Calculated properties

tetragonal Ga1 Ti2 V1 (P42/mmc); DFT-r2SCAN; ρ × λ (worst axis): 32.8 ×10⁻¹⁶ Ω m²
PbMo6Se8 Chevrel phase; DFT-r2SCAN; ρ × λ (worst axis): 69.6 ×10⁻¹⁶ Ω m²
orthorhombic Ag1 Cu2 La2 (Cmmm); DFT-r2SCAN; ρ × λ (worst axis): 15.4 ×10⁻¹⁶ Ω m²
orthorhombic Al1 Cr1 V6 (Amm2); DFT-r2SCAN; ρ × λ (worst axis): 18.0 ×10⁻¹⁶ Ω m²
hexagonal Al3 Mg1 Y2 (P63/mmc); DFT-r2SCAN; ρ × λ (worst axis): 18.2 ×10⁻¹⁶ Ω m²
orthorhombic Co1 Mg1 Ni1 O4 (Imma); r²SCAN+U; ρ × λ (worst axis): 321 ×10⁻¹⁶ Ω m²; transport spin polarisation: 100 %
tetragonal Au1 Ca5 Pd2 (I4/mcm); DFT-r2SCAN; ρ × λ (worst axis): 26.2 ×10⁻¹⁶ Ω m²
tetragonal Co1 Ga2 Mn1 Rh2 Ti2 (P-4m2); DFT-r2SCAN; ρ × λ (worst axis): 26.7 ×10⁻¹⁶ Ω m²; transport spin polarisation: 46 %
tetragonal ordered Hf0.5Ti0.5Ga (P4/mmm); DFT-r2SCAN; ρ × λ (worst axis): 13.6 ×10⁻¹⁶ Ω m²
Cr2Te3 (P-31c); DFT-r2SCAN; ρ × λ (worst axis): 74.7 ×10⁻¹⁶ Ω m²; transport spin polarisation: 54 %
Ca2YMg3 (P4/mmm); DFT-r2SCAN; ρ × λ (worst axis): 15.4 ×10⁻¹⁶ Ω m²; transport spin polarisation: -4 %
orthorhombic Cu1 Ni1 Y2 (Amm2); DFT-r2SCAN; ρ × λ (worst axis): 25.2 ×10⁻¹⁶ Ω m²
hexagonal Mn3 V1 Zr2 (P63/mmc); DFT-r2SCAN; ρ × λ (worst axis): 23.3 ×10⁻¹⁶ Ω m²; transport spin polarisation: 73 %
monoclinic Ge3 I5 La6 (C2/m); r²SCAN+rVV10; ρ × λ (worst axis): 415 ×10⁻¹⁶ Ω m²
tetragonal Ge3 Pt1 Sr1 (I4mm); DFT-r2SCAN; ρ × λ (worst axis): 20.4 ×10⁻¹⁶ Ω m²
hexagonal Sb1 Sn3 Zr5 (P63/mcm); DFT-r2SCAN; ρ × λ (worst axis): 44.4 ×10⁻¹⁶ Ω m²
rhombohedral Al4 C5 Zr2 (R-3m); DFT-r2SCAN; ρ × λ (worst axis): 118 ×10⁻¹⁶ Ω m²
orthorhombic In1 O1 Sn1 Y4 (Cmcm); DFT-r2SCAN; ρ × λ (worst axis): 44.0 ×10⁻¹⁶ Ω m²; transport spin polarisation: 45 %
orthorhombic P1 Sc3 (Pnma); DFT-r2SCAN; ρ × λ (worst axis): 79.4 ×10⁻¹⁶ Ω m²
orthorhombic Pt1 Zn1 Zr2 (Amm2); DFT-r2SCAN; ρ × λ (worst axis): 15.3 ×10⁻¹⁶ Ω m²
hexagonal In1 Nb1 Ti1 (P63/mmc); DFT-r2SCAN; ρ × λ (worst axis): 28.2 ×10⁻¹⁶ Ω m²
CrNiSi (P-62m); DFT-r2SCAN; ρ × λ (worst axis): 63.7 ×10⁻¹⁶ Ω m²
orthorhombic Cu1 P1 (Cmcm); DFT-r2SCAN; ρ × λ (worst axis): 13.3 ×10⁻¹⁶ Ω m²
hexagonal In2 Pt3 Sr1 (P6/mmm); DFT-r2SCAN; ρ × λ (worst axis): 35.7 ×10⁻¹⁶ Ω m²
hexagonal Cr1 Sn2 Ti6 (P-62m); DFT-r2SCAN; ρ × λ (worst axis): 60.3 ×10⁻¹⁶ Ω m²
trigonal Ni2 Rh1 Sb6 (P-31m); DFT-r2SCAN; ρ × λ (worst axis): 36.0 ×10⁻¹⁶ Ω m²
tetragonal Al2 Co1 Cr1 Ir2 Zr2 (P-4m2); DFT-r2SCAN; ρ × λ (worst axis): 110 ×10⁻¹⁶ Ω m²; transport spin polarisation: 33 %
Ti6O2N (Pnnm); DFT-r2SCAN; ρ × λ (worst axis): 35.3 ×10⁻¹⁶ Ω m²
orthorhombic S1 Sc2 Si1 (Cmcm); DFT-r2SCAN; ρ × λ (worst axis): 29.5 ×10⁻¹⁶ Ω m²
TiIrZn (P-3m1); DFT-r2SCAN; ρ × λ (worst axis): 54.4 ×10⁻¹⁶ Ω m²
AuIn (P63/mmc); DFT-r2SCAN; ρ × λ (worst axis): 9.49 ×10⁻¹⁶ Ω m²
hexagonal Au1 Ba1 O2 (P63/mmc); DFT-r2SCAN; ρ × λ (worst axis): 63.1 ×10⁻¹⁶ Ω m²; transport spin polarisation: -100 %